DFT results

r2SCAN meta-GGA predicts that orthorhombic Cs2AuBi (space group Cmcm, No. 63) has a magnetic moment of 0.00 Bohr magnetons per atom. GGA-PBE gives monoclinic AgAlSi2S6 (space group Cc, No. 9) a magnetic moment of 0.00 Bohr magnetons per atom.